DFT results

Crystal  Space group  Method  E_surf [J m-2]
tetragonal MgPd2Au(114)  I4/mmm  r2SCAN meta-GGA  1.26